First-principles data

With HSE06, we obtain for cubic Nb6SeS in Pm-3 a theoretical band gap of 0.00 eV.

Calculations on orthorhombic Sn2RhLa (100) in Cmcm (thickness t = 11.3 Å) with r2SCAN+D3(BJ)-ATM yield a surface energy of 1.29 J/m².